DFT results

1. MoSnS₂Te₂, nanosheet, in the MoReS₂Te₂ lattice: DFT-PBEsol average nearest-neighbor distance 2.558 Å, z_max − z_min of the atomic positions 4.673 Å, mean distance d_avg of the 3 nearest atoms from the Sn site 2.460 Å